{"compound": "Hf2Ni6Pt", "space_group": "No. 12", "method": "r2SCAN", "real part of the dielectric function at 633 nm": -2.4, "imaginary part of the dielectric function at 633 nm": 24}
{"compound": "MnCo4Zn", "space_group": "No. 12", "method": "r2SCAN", "3d orbital population per Mn atom (occupied states)": 5.8, "E_F-referenced center of mass of the occupied Mn 3d partial DOS [eV]": -2.31, "3d orbital population per Co atom (occupied states)": 7.8, "E_F-referenced center of mass of the occupied Co 3d partial DOS [eV]": -2.86, "3d orbital population per Zn atom (occupied states)": 10, "E_F-referenced center of mass of the occupied Zn 3d partial DOS [eV]": -7.47}